Calculations on cubic palladium thallium fluoride PdTl2F6 in Fm-3m (-2.25% [110] uniaxial strain) with LDA yield an energy relative to the unstrained cell of 0.810 meV/atom and a uniaxial stress, positive in tension of -0.632 GPa. With LDA, we obtain for InBiO4 in Cmmm (+1.5% biaxial strain in the (001) plane, other dimensions held) an energy relative to the unstrained cell of 5.278 meV/atom and a mean in-plane stress, positive in tension of 4.598 GPa.